PBEsol+DMFT run on F2Fe2OPb2S2 (space group I4/mmm, no. 139) finished: theoretical Eg = 1.39 eV
HSE06 hybrid DFT run on AsBeGeP (space group I2_12_12_1, no. 24), lattice fixed to that of BeSnPAs finished: theoretical Eg = 1.56 eV
HSE06 hybrid DFT run on c-BP, ε_[110] = -2%, uniaxial finished: theoretical Eg = 1.73 eV [measured: unstrained BP (adamantine, F-43m): band gap 2.0 eV (300 K)]
HLE16 run on LuSc3O6 (lutetium scandium oxide) (space group R3, no. 146), lattice fixed to that of LaSc3O6 finished: theoretical Eg = 4.14 eV
r2SCAN meta-GGA run on CaCl6SbTl (space group P312, no. 149) finished: theoretical Eg = 3.41 eV
AM05 run on BaO6PtSe (space group P312, no. 149), lattice fixed to that of BaPtTeO6 finished: theoretical Eg = 1.65 eV
LDA (VWN) run on Zn2SSe (space group P3m1), at 4 GPa finished: theoretical Eg = 1.48 eV
HISS run on PdAg2Ga intermetallic (space group Fmmm, no. 69) finished: theoretical Eg = 0.00 eV
HISS+SOC run on Pb4SSe2Te (space group P-4m2) finished: theoretical Eg = 0.72 eV
DFT (PBEsol) run on B3CFe4Y4 (space group I4mm, no. 107) (remark: doubtful: it relaxed to a cell whose proportions differ from the given one's by over 8%) finished: theoretical Eg = 0.00 eV
r2SCAN meta-GGA run on LiZnSO4F (space group C2/c) finished: theoretical Eg = 5.49 eV
HSE06 hybrid DFT run on KNbTe2 (potassium niobium telluride) (space group P6_3/mmc, no. 194) finished: theoretical Eg = 0.99 eV
rev-vdW-DF2 run on rutile SnO2 (space group P42/mnm) finished: theoretical Eg = 0.77 eV [measured: band gap 3.6 eV (n-type)]
DFT (PBEsol) run on BaCaS2 (barium calcium sulfide) (space group R-3m, no. 166) finished: theoretical Eg = 1.92 eV
r2SCAN meta-GGA run on Cl2HgO2SnSr (space group Cm, no. 8) finished: theoretical Eg = 2.63 eV
HSE06 hybrid DFT run on Zr3N4 (zirconium nitride) (space group R-3m, no. 166) finished: theoretical Eg = 1.90 eV [measured: Zr3N4 (cubic (c-Zr3N4), I-43d): band gap 1.6 eV]
optB88-vdW run on La2O4SeTeY2 (space group Amm2, no. 38), +2% equibiaxial strain in (001), other strain components zero finished: theoretical Eg = 2.02 eV
revTPSS run on ScPd2In2 (space group P-3m1) finished: theoretical Eg = 0.00 eV
r2SCAN meta-GGA run on Au2CdI4 (gold cadmium iodide) (space group P-42m, no. 111), lattice fixed to that of Ag2CdI4 finished: theoretical Eg = 1.23 eV
HSE06 hybrid DFT run on Mg4SSe3 (space group I-42m, no. 121) finished: theoretical Eg = 3.76 eV
SCAN run on Zr4N (zirconium nitride) (space group Pm-3m, no. 221) finished: theoretical Eg = 0.00 eV
WC run on MoNi2P2 (molybdenum nickel phosphide) (space group P-3m1, no. 164) finished: theoretical Eg = 0.00 eV
HSE06 hybrid DFT run on LaZnGe (lanthanum zinc germanide) (space group P4/nmm, no. 129) finished: theoretical Eg = 0.00 eV
optB86b-vdW run on GaGe2S4ScSe (space group Cm, no. 8) finished: theoretical Eg = 0.00 eV
HISS run on Zr3Sn (space group Pm-3m) finished: theoretical Eg = 0.00 eV [measured: Zr3Sn (A15, Pm-3n): band gap 0 eV (a metal, no gap)]
HSE06 hybrid DFT run on delafossite CuO2Y (space group R-3m, no. 166) finished: theoretical Eg = 3.96 eV [measured: CuO2Y (phase not stated): optical gap 3.5 eV]
r²SCANh run on AlGaInPTe3 (space group Cm, no. 8) finished: theoretical Eg = 0.99 eV
rVV10 run on CdHg3O4 (cadmium mercury oxide) (space group Pm, no. 6), (010) plane strained biaxially by -2% finished: theoretical Eg = 0.57 eV
HSE06 hybrid DFT run on Na2SSe3SiSr (space group Cm, no. 8) finished: theoretical Eg = 3.21 eV
mBEEF run on Sc2Ag3 intermetallic (space group I4/mmm, no. 139), under 7.5 GPa finished: theoretical Eg = 0.00 eV
RS-DDH run on AlBN2 (space group P-4m2, no. 115), +2.25% shear, axes [100] and [001] finished: theoretical Eg = 4.80 eV
HSE06 hybrid DFT run on Ti2Hg intermetallic (space group I4/mmm, no. 139) finished: theoretical Eg = 0.00 eV